Compound; System; Method; Remark; Result
gaseous WSCl3; name: trichlorosulfidotungsten; binary-encounter-Bethe (BEB) theory on G0W0 levels//ωB97X-D3(BJ); not checked against measurements; "electron-impact ionisation rate coefficient for Maxwellian electrons at kT = 2 eV 5.4e-16 m³/s; electron-impact ionisation rate coefficient for Maxwellian electrons at kT = 3 eV 4.3e-15 m³/s; electron-impact ionisation rate coefficient for Maxwellian electrons at kT = 5 eV 2.8e-14 m³/s; electron-impact ionisation rate coefficient for Maxwellian electrons at kT = 10 eV 1.4e-13 m³/s"
gaseous P(SMe)3; name: tris(methanethiolato)phosphine; binary-encounter-Bethe (BEB) theory on G0W0 levels//ωB97X-D3(BJ); not checked against measurements; "electron-impact ionisation rate coefficient for Maxwellian electrons at kT = 2 eV 1.3e-15 m³/s; electron-impact ionisation rate coefficient for Maxwellian electrons at kT = 3 eV 8.5e-15 m³/s; electron-impact ionisation rate coefficient for Maxwellian electrons at kT = 5 eV 4.7e-14 m³/s; electron-impact ionisation rate coefficient for Maxwellian electrons at kT = 10 eV 2.1e-13 m³/s"
gaseous NO3; name: the neutral radical of the nitrato ligand; binary-encounter-Bethe (BEB) theory on G0W0 levels//ωB97X-D3(BJ); not checked against measurements; "electron-impact ionisation rate coefficient for Maxwellian electrons at kT = 2 eV 2.8e-17 m³/s; electron-impact ionisation rate coefficient for Maxwellian electrons at kT = 3 eV 3.8e-16 m³/s; electron-impact ionisation rate coefficient for Maxwellian electrons at kT = 5 eV 3.7e-15 m³/s; electron-impact ionisation rate coefficient for Maxwellian electrons at kT = 10 eV 2.6e-14 m³/s"
gaseous SnCl3(StBu); name: (tert-butanethiolato)trichlorotin; binary-encounter-Bethe (BEB) theory on G0W0 levels//ωB97X-D3(BJ); not checked against measurements; "electron-impact ionisation rate coefficient for Maxwellian electrons at kT = 2 eV 5.6e-16 m³/s; electron-impact ionisation rate coefficient for Maxwellian electrons at kT = 3 eV 5.3e-15 m³/s; electron-impact ionisation rate coefficient for Maxwellian electrons at kT = 5 eV 3.7e-14 m³/s; electron-impact ionisation rate coefficient for Maxwellian electrons at kT = 10 eV 2e-13 m³/s"
gaseous HfCp2Me2; name: bis(cyclopentadienyl)dimethylhafnium; binary-encounter-Bethe (BEB) theory on G0W0 levels//ωB97X-D3(BJ); not checked against measurements; "electron-impact ionisation rate coefficient for Maxwellian electrons at kT = 2 eV 1.6e-15 m³/s; electron-impact ionisation rate coefficient for Maxwellian electrons at kT = 3 eV 1.1e-14 m³/s; electron-impact ionisation rate coefficient for Maxwellian electrons at kT = 5 eV 5.9e-14 m³/s; electron-impact ionisation rate coefficient for Maxwellian electrons at kT = 10 eV 2.8e-13 m³/s"
gaseous S(OH)(OtBu); name: (tert-butoxo)(hydroxo)sulfur; binary-encounter-Bethe (BEB) theory on G0W0 levels//ωB97X-D3(BJ); not checked against measurements; "electron-impact ionisation rate coefficient for Maxwellian electrons at kT = 2 eV 4.4e-16 m³/s; electron-impact ionisation rate coefficient for Maxwellian electrons at kT = 3 eV 3.4e-15 m³/s; electron-impact ionisation rate coefficient for Maxwellian electrons at kT = 5 eV 2.3e-14 m³/s; electron-impact ionisation rate coefficient for Maxwellian electrons at kT = 10 eV 1.2e-13 m³/s"
gaseous HfH3; name: hafnium trihydride; binary-encounter-Bethe (BEB) theory on G0W0 levels//ωB97X-D3(BJ); not checked against measurements; "electron-impact ionisation rate coefficient for Maxwellian electrons at kT = 2 eV 5.6e-16 m³/s; electron-impact ionisation rate coefficient for Maxwellian electrons at kT = 3 eV 3.4e-15 m³/s; electron-impact ionisation rate coefficient for Maxwellian electrons at kT = 5 eV 1.7e-14 m³/s; electron-impact ionisation rate coefficient for Maxwellian electrons at kT = 10 eV 6.9e-14 m³/s"
gaseous GaF3(C2H4); name: (ethylene)trifluorogallium; binary-encounter-Bethe (BEB) theory on G0W0 levels//ωB97X-D3(BJ); not checked against measurements; "electron-impact ionisation rate coefficient for Maxwellian electrons at kT = 2 eV 5.2e-17 m³/s; electron-impact ionisation rate coefficient for Maxwellian electrons at kT = 3 eV 7.4e-16 m³/s; electron-impact ionisation rate coefficient for Maxwellian electrons at kT = 5 eV 7.4e-15 m³/s; electron-impact ionisation rate coefficient for Maxwellian electrons at kT = 10 eV 5.3e-14 m³/s"
gaseous CHFCl; name: chlorofluoromethyl radical; binary-encounter-Bethe (BEB) theory on G0W0 levels//ωB97X-D3(BJ); not checked against measurements; "electron-impact ionisation rate coefficient for Maxwellian electrons at kT = 2 eV 1.1e-16 m³/s; electron-impact ionisation rate coefficient for Maxwellian electrons at kT = 3 eV 9.6e-16 m³/s; electron-impact ionisation rate coefficient for Maxwellian electrons at kT = 5 eV 6.8e-15 m³/s; electron-impact ionisation rate coefficient for Maxwellian electrons at kT = 10 eV 3.9e-14 m³/s"
gaseous Mo(iPrCp)H2; name: dihydrido(isopropylcyclopentadienyl)molybdenum; binary-encounter-Bethe (BEB) theory on G0W0 levels//ωB97X-D3(BJ); not checked against measurements; "electron-impact ionisation rate coefficient for Maxwellian electrons at kT = 2 eV 1.3e-15 m³/s; electron-impact ionisation rate coefficient for Maxwellian electrons at kT = 3 eV 8.3e-15 m³/s; electron-impact ionisation rate coefficient for Maxwellian electrons at kT = 5 eV 4.6e-14 m³/s; electron-impact ionisation rate coefficient for Maxwellian electrons at kT = 10 eV 2.1e-13 m³/s"
gaseous ZnEt(iPr); name: ethyl(isopropyl)zinc; binary-encounter-Bethe (BEB) theory on G0W0 levels//ωB97X-D3(BJ); not checked against measurements; "electron-impact ionisation rate coefficient for Maxwellian electrons at kT = 2 eV 5.3e-16 m³/s; electron-impact ionisation rate coefficient for Maxwellian electrons at kT = 3 eV 4e-15 m³/s; electron-impact ionisation rate coefficient for Maxwellian electrons at kT = 5 eV 2.5e-14 m³/s; electron-impact ionisation rate coefficient for Maxwellian electrons at kT = 10 eV 1.3e-13 m³/s"
gaseous Ir(NH2)3; name: triamidoiridium; binary-encounter-Bethe (BEB) theory on G0W0 levels//ωB97X-D3(BJ); not checked against measurements; "electron-impact ionisation rate coefficient for Maxwellian electrons at kT = 2 eV 1.4e-15 m³/s; electron-impact ionisation rate coefficient for Maxwellian electrons at kT = 3 eV 7.8e-15 m³/s; electron-impact ionisation rate coefficient for Maxwellian electrons at kT = 5 eV 3.6e-14 m³/s; electron-impact ionisation rate coefficient for Maxwellian electrons at kT = 10 eV 1.5e-13 m³/s"
gaseous LaCl3(OMe2); name: trichloro(dimethyl ether)lanthanum; binary-encounter-Bethe (BEB) theory on G0W0 levels//ωB97X-D3(BJ); not checked against measurements; "electron-impact ionisation rate coefficient for Maxwellian electrons at kT = 2 eV 5.8e-16 m³/s; electron-impact ionisation rate coefficient for Maxwellian electrons at kT = 3 eV 5.1e-15 m³/s; electron-impact ionisation rate coefficient for Maxwellian electrons at kT = 5 eV 3.3e-14 m³/s; electron-impact ionisation rate coefficient for Maxwellian electrons at kT = 10 eV 1.7e-13 m³/s"
gaseous GeMe3(OiPr); name: isopropoxytrimethylgermane; binary-encounter-Bethe (BEB) theory on G0W0 levels//ωB97X-D3(BJ); not checked against measurements; "electron-impact ionisation rate coefficient for Maxwellian electrons at kT = 2 eV 4.4e-16 m³/s; electron-impact ionisation rate coefficient for Maxwellian electrons at kT = 3 eV 4.1e-15 m³/s; electron-impact ionisation rate coefficient for Maxwellian electrons at kT = 5 eV 2.9e-14 m³/s; electron-impact ionisation rate coefficient for Maxwellian electrons at kT = 10 eV 1.6e-13 m³/s"
gaseous WCl5(OH2); name: aquapentachlorotungsten; binary-encounter-Bethe (BEB) theory on G0W0 levels//ωB97X-D3(BJ); not checked against measurements; "electron-impact ionisation rate coefficient for Maxwellian electrons at kT = 2 eV 5.9e-16 m³/s; electron-impact ionisation rate coefficient for Maxwellian electrons at kT = 3 eV 5.2e-15 m³/s; electron-impact ionisation rate coefficient for Maxwellian electrons at kT = 5 eV 3.5e-14 m³/s; electron-impact ionisation rate coefficient for Maxwellian electrons at kT = 10 eV 1.8e-13 m³/s"
gaseous TiCp2Me; name: bis(cyclopentadienyl)(methyl)titanium; binary-encounter-Bethe (BEB) theory on Hartree-Fock orbitals with an ωB97M-V threshold; not checked against measurements; "electron-impact ionisation rate coefficient for Maxwellian electrons at kT = 2 eV 1.4e-15 m³/s; electron-impact ionisation rate coefficient for Maxwellian electrons at kT = 3 eV 8.4e-15 m³/s; electron-impact ionisation rate coefficient for Maxwellian electrons at kT = 5 eV 4.5e-14 m³/s"
gaseous Rh(CO)2(NO); name: dicarbonyl(nitrosyl)rhodium; binary-encounter-Bethe (BEB) theory on G0W0 levels//ωB97X-D3(BJ); not checked against measurements; "electron-impact ionisation rate coefficient for Maxwellian electrons at kT = 2 eV 6.3e-16 m³/s; electron-impact ionisation rate coefficient for Maxwellian electrons at kT = 3 eV 4e-15 m³/s; electron-impact ionisation rate coefficient for Maxwellian electrons at kT = 5 eV 2.2e-14 m³/s; electron-impact ionisation rate coefficient for Maxwellian electrons at kT = 10 eV 1.1e-13 m³/s"
gaseous Ni(CO)3(PF3); name: tricarbonyl(trifluorophosphine)nickel; binary-encounter-Bethe (BEB) theory on G0W0 levels//ωB97X-D3(BJ); not checked against measurements; "electron-impact ionisation rate coefficient for Maxwellian electrons at kT = 2 eV 3.3e-16 m³/s; electron-impact ionisation rate coefficient for Maxwellian electrons at kT = 3 eV 2.3e-15 m³/s; electron-impact ionisation rate coefficient for Maxwellian electrons at kT = 5 eV 1.6e-14 m³/s; electron-impact ionisation rate coefficient for Maxwellian electrons at kT = 10 eV 9.3e-14 m³/s"
gaseous CuF(NH2); name: amidofluorocopper; binary-encounter-Bethe (BEB) theory on G0W0 levels//ωB97X-D3(BJ); not checked against measurements; "electron-impact ionisation rate coefficient for Maxwellian electrons at kT = 2 eV 9.4e-17 m³/s; electron-impact ionisation rate coefficient for Maxwellian electrons at kT = 3 eV 9.2e-16 m³/s; electron-impact ionisation rate coefficient for Maxwellian electrons at kT = 5 eV 6.8e-15 m³/s; electron-impact ionisation rate coefficient for Maxwellian electrons at kT = 10 eV 3.9e-14 m³/s"
gaseous ZrBr3; name: zirconium tribromide; binary-encounter-Bethe (BEB) theory on G0W0 levels//ωB97X-D3(BJ); not checked against measurements; "electron-impact ionisation rate coefficient for Maxwellian electrons at kT = 2 eV 6.7e-16 m³/s; electron-impact ionisation rate coefficient for Maxwellian electrons at kT = 3 eV 5.2e-15 m³/s; electron-impact ionisation rate coefficient for Maxwellian electrons at kT = 5 eV 3.1e-14 m³/s; electron-impact ionisation rate coefficient for Maxwellian electrons at kT = 10 eV 1.4e-13 m³/s"
gaseous In(NEtMe)2; name: bis(ethylmethylamido)indium; binary-encounter-Bethe (BEB) theory on G0W0 levels//ωB97X-D3(BJ); not checked against measurements; "electron-impact ionisation rate coefficient for Maxwellian electrons at kT = 2 eV 1.5e-15 m³/s; electron-impact ionisation rate coefficient for Maxwellian electrons at kT = 3 eV 8.7e-15 m³/s; electron-impact ionisation rate coefficient for Maxwellian electrons at kT = 5 eV 4.6e-14 m³/s; electron-impact ionisation rate coefficient for Maxwellian electrons at kT = 10 eV 2.1e-13 m³/s"
gaseous InH(NMe2); name: (dimethylamido)hydridoindium; binary-encounter-Bethe (BEB) theory on G0W0 levels//ωB97X-D3(BJ); not checked against measurements; "electron-impact ionisation rate coefficient for Maxwellian electrons at kT = 2 eV 8.3e-16 m³/s; electron-impact ionisation rate coefficient for Maxwellian electrons at kT = 3 eV 4.8e-15 m³/s; electron-impact ionisation rate coefficient for Maxwellian electrons at kT = 5 eV 2.4e-14 m³/s; electron-impact ionisation rate coefficient for Maxwellian electrons at kT = 10 eV 1.1e-13 m³/s"
gaseous Sb(SiMe3)2; name: bis(trimethylsilyl)antimony; binary-encounter-Bethe (BEB) theory on G0W0 levels//ωB97X-D3(BJ); not checked against measurements; "electron-impact ionisation rate coefficient for Maxwellian electrons at kT = 2 eV 1.7e-15 m³/s; electron-impact ionisation rate coefficient for Maxwellian electrons at kT = 3 eV 1.1e-14 m³/s; electron-impact ionisation rate coefficient for Maxwellian electrons at kT = 5 eV 5.8e-14 m³/s; electron-impact ionisation rate coefficient for Maxwellian electrons at kT = 10 eV 2.6e-13 m³/s"
gaseous HfH3(SH); name: trihydrido(sulfanyl)hafnium; binary-encounter-Bethe (BEB) theory on G0W0 levels//ωB97X-D3(BJ); not checked against measurements; "electron-impact ionisation rate coefficient for Maxwellian electrons at kT = 2 eV 3.5e-16 m³/s; electron-impact ionisation rate coefficient for Maxwellian electrons at kT = 3 eV 3e-15 m³/s; electron-impact ionisation rate coefficient for Maxwellian electrons at kT = 5 eV 1.9e-14 m³/s; electron-impact ionisation rate coefficient for Maxwellian electrons at kT = 10 eV 8.7e-14 m³/s"